Calculated properties

DFT (r2SCAN) gives La6CoRu2Au [R3] a volume of 29.4 Å³/atom.